Simulation summary

r2SCAN with spin–orbit coupling + Boltzmann transport with a constant mean free path gives L21 ScCu2In (after r2SCAN structural relaxation) (remark: not checked against measurements) an orbital MR (B ⊥ I, Bλ = 100 T nm, three-axis average) of 1.0 %, an orbital MR (B ⊥ I, Bλ = 1000 T nm, three-axis average) of 44 %, a longitudinal orbital MR (three-axis average, field × mean free path = 100 T nm) of 0.55 % and a longitudinal orbital MR (three-axis average, field × mean free path = 1000 T nm) of 9.4 %.